Calculated properties

Formula	Symmetry	System	Functional	Result
TiRu3Al2	Cmmm	-	PBEsol	formation energy per atom -0.71 eV/atom
AgAuPtTi	I4̄m2, #119	-	PET-MAD-S 1.6 (machine-learned potential)	modulus of rigidity (Hill average) 50.59 GPa; Young's modulus E in the Hill approximation 137.1 GPa; single-crystal elastic constant C11 190.9 GPa; single-crystal elastic constant C12 133.7 GPa; single-crystal elastic constant C13 133.3 GPa; single-crystal elastic constant C33 251.6 GPa
Mo5Al	Cmmm	on the lattice of Nb5Al	r2SCAN+SOC	DOS near EF (about ±0.2 eV) 0.953 states/eV per atom
Al₂GaHf	Fmmm, #69	-	HSE06	DOS near EF (about ±0.4 eV) 0.241 states/eV per atom